According to r2SCAN, SrAg3Ge in I4mm has an average interband ε₂ between 800 and 2500 nm of 21.

At the r2SCAN level, ZrBeGe in P6_3/mmc shows a magnitude of the Be quadrupole coupling constant of 0.117 MHz, a highest nuclear quadrupole resonance frequency of beryllium of 0.059 MHz, an EFG V_zz (Ge) of 1.87 ×10²¹ V/m², a (V_xx − V_yy)/V_zz at the Ge site of 0.00, a magnitude of the Ge quadrupole coupling constant of 8.87 MHz and a highest nuclear quadrupole resonance frequency of germanium of 1.48 MHz.